Simulation summary

r²SCAN+rVV10 gives MgPSe3(0001) [R-3] covered by Nb3B4(001) [Immm] a shortest distance across the interface of 2.07 Å and a dipole-induced potential shift at the interface of -0.724 eV. r²SCAN+rVV10 predicts that Im-3m Na(110) on F-43m ZnSe(110) has a shortest distance across the interface of 2.82 Å and a dipole-induced potential shift at the interface of -1.23 eV. r²SCAN+rVV10 predicts that zinc aluminate (110) [Fd-3m] covered by iridium oxide (100) [P42/mnm] has a shortest distance across the interface of 1.80 Å and a dipole-induced potential shift at the interface of -0.0493 eV. r²SCAN+rVV10 gives platinum disulfide (0001) [P-3m1] covered by magnesium(0001) [P63/mmc] a shortest distance across the interface of 2.49 Å and a dipole-induced potential shift at the interface of -1.51 eV. r²SCAN+rVV10 gives Pm-3m RuAl(110) on Cmc21 Si2N2O(110) a shortest distance across the interface of 1.94 Å and a dipole-induced potential shift at the interface of -0.354 eV. r²SCAN+rVV10 predicts that I4/mmm TiAl3(101) on P-6c2 BaTiSi3O9(11-20) has a shortest distance across the interface of 1.82 Å and a dipole-induced potential shift at the interface of -0.211 eV. r²SCAN+rVV10 predicts that zirconia(001) [P42/nmc] covered by trinickel diselenide (10-11) [R32] has a shortest distance across the interface of 1.97 Å and a dipole-induced potential shift at the interface of 0.140 eV. r²SCAN+rVV10 predicts that zinc thioaluminate (110) [Fd-3m] covered by palladium(111) [Fm-3m], coincidence cell 2 has a shortest distance across the interface of 2.24 Å and a dipole-induced potential shift at the interface of 0.365 eV. r²SCAN+rVV10 predicts that zirconia(11-1) [P21/c] covered by dihafnium sulfide (10-12) [P63/mmc] has a shortest distance across the interface of 2.07 Å and a dipole-induced potential shift at the interface of 0.170 eV. r²SCAN+rVV10 predicts that NbRuSb(110) [F-43m] covered by BaPd(010) [Cmcm] has a shortest distance across the interface of 2.63 Å and a dipole-induced potential shift at the interface of -1.96 eV. r²SCAN+rVV10 predicts that cadmium sulfide (110) [F-43m] covered by Nb2Se3(10-1) [P21/m] has a shortest distance across the interface of 2.91 Å and a dipole-induced potential shift at the interface of -0.202 eV. r²SCAN+rVV10 gives Im-3m W(110) on Fd-3m Ca2Nb2O7(110) a shortest distance across the interface of 2.00 Å and a dipole-induced potential shift at the interface of 1.72 eV. r²SCAN+rVV10 gives silicon(100) [Fd-3m] covered by AlInAs2(001) [P-4m2] [zincblende (100)] a shortest distance across the interface of 2.45 Å and a dipole-induced potential shift at the interface of -0.672 eV. r²SCAN+rVV10 predicts that hafnium oxide (10-1) [P21/c] covered by pentatungsten trisilicide (110) [I4/mcm] has a shortest distance across the interface of 1.89 Å and a dipole-induced potential shift at the interface of 0.804 eV. r²SCAN+rVV10 predicts that Fm-3m Au(111) on P63/m Sr3GaN3(0001) has a shortest distance across the interface of 2.39 Å and a dipole-induced potential shift at the interface of 2.63 eV. r²SCAN+rVV10 gives rubidium iodide (110) [Fm-3m] covered by manganese bismuth (10-10) [P63/mmc] a shortest distance across the interface of 2.94 Å and a dipole-induced potential shift at the interface of 1.60 eV. r²SCAN+rVV10 gives indium phosphide (100) [F-43m] covered by potassium magnesium hydride (100) [Pm-3m], coincidence cell 2 a shortest distance across the interface of 1.43 Å and a dipole-induced potential shift at the interface of -3.10 eV. r²SCAN+rVV10 predicts that Fm-3m Ca(100) on C2/c Y2SiO5(11-1) has a shortest distance across the interface of 2.16 Å and a dipole-induced potential shift at the interface of 1.32 eV. r²SCAN+rVV10 gives I41/amd YSi2(001) on Fm-3m CaS(100), fit 2 a shortest distance across the interface of 2.75 Å and a dipole-induced potential shift at the interface of 1.12 eV. r²SCAN+rVV10 predicts that rubidium chloride (100) [Fm-3m] covered by HoRh(110) [Pm-3m] has a shortest distance across the interface of 2.89 Å and a dipole-induced potential shift at the interface of 1.99 eV. r²SCAN+rVV10 predicts that zinc aluminate (100) [Fd-3m] covered by nickel subsulfide (10-11) [R32] has a shortest distance across the interface of 1.90 Å and a dipole-induced potential shift at the interface of -0.836 eV. r²SCAN+rVV10 gives bismuth disulfide (10-1) [C2/m] covered by silver(100) [Fm-3m] a shortest distance across the interface of 2.54 Å. r²SCAN+rVV10 predicts that indium oxide (100) [Ia-3] covered by palladium(100) [Fm-3m] has a shortest distance across the interface of 1.99 Å. r²SCAN+rVV10 predicts that aluminum nitride (10-10) [P63mc] covered by cobalt distannide (101) [I4/mcm], coincidence cell 3 has a shortest distance across the interface of 2.20 Å and a dipole-induced potential shift at the interface of 0.0397 eV. r²SCAN+rVV10 predicts that calcium selenide (100) [Fm-3m] covered by titanium nitride (100) [Fm-3m] has a shortest distance across the interface of 3.04 Å and a dipole-induced potential shift at the interface of 0.383 eV. r²SCAN+rVV10 predicts that strontium orthovanadate (0001) [R-3m] covered by tantalum diboride (0001) [P6/mmm] has a shortest distance across the interface of 2.08 Å and a dipole-induced potential shift at the interface of 4.30 eV. r²SCAN+rVV10 gives calcium hydride iodide (001) [P4/nmm] covered by yttrium phosphide (100) [Fm-3m] a shortest distance across the interface of 3.31 Å and a dipole-induced potential shift at the interface of 0.625 eV. r²SCAN+rVV10 gives bismuth oxyselenide (112) [I4/mmm] covered by AuSn4(001) [Ccce] a shortest distance across the interface of 2.19 Å and a dipole-induced potential shift at the interface of 0.649 eV. r²SCAN+rVV10 predicts that Ca2AsI(10-14) [R-3m] covered by actinium(100) [Fm-3m] has a shortest distance across the interface of 3.15 Å and a dipole-induced potential shift at the interface of 0.205 eV. r²SCAN+rVV10 predicts that silver tetrafluoroaurate (110) [I4/mcm] covered by iridium(110) [Fm-3m] has a shortest distance across the interface of 2.04 Å and a dipole-induced potential shift at the interface of -0.167 eV. r²SCAN+rVV10 gives Fm-3m PrH2(111) on I-42d CaGeN2(110) a shortest distance across the interface of 2.27 Å and a dipole-induced potential shift at the interface of -0.441 eV. r²SCAN+rVV10 predicts that F-43m NiMnSb(111) on P63/mmc BN(0001) has a shortest distance across the interface of 2.92 Å and a dipole-induced potential shift at the interface of 0.926 eV.